Simulation summary

Ru–ring bond cleavage in adsorbed Ru(cyclo[C(CHCH3)CHCHCHCH]) on Ru(10-11), giving Ru* and cyclo[C(CHCH3)CHCHCHCH]* was studied in optB88-vdW//rev-vdW-DF2 (remark: this method puts whole depositions too far uphill), where its ΔE of reaction with adsorbates at infinite separation equals -0.20 eV.
The etch step Cl2(g) → 2 Cl (each on 3 Mo) (Cl2 breaking its Cl-Cl bond) on clean Mo(110) (1.12 nm² cell) was studied in rev-vdW-DF2//r²SCAN+rVV10 (remark: not checked against measurements), where its reaction energy referenced to the separated reactants equals -6.06 eV.